According to r2SCAN, Mg2Mn3ReO8 (C2/m, no. 12) has a highest magnetic moment on any atom of 4.10 Bohr magnetons, a saturation magnetic polarisation Js of 0.44 T and an energy gain of the FM state over the most stable alternative spin configuration of -55 meV per magnetic atom.
At the r2SCAN level, Pd2AlSi (P21) shows a modulus of rigidity (G) of 53 GPa and an E of 144 GPa.